Q: What does PBE give for Pd on the Pt site (Pd_Pt) in GaInPt (#216) (substitution level 1/8) (remark: doubtful: it includes the strain energy of another functional's geometry)?
A: The ΔE_sub is 0.28 eV.

Task: estimate the PBEsol result for TiHfN (#65).
Answer: bulk modulus K 211 GPa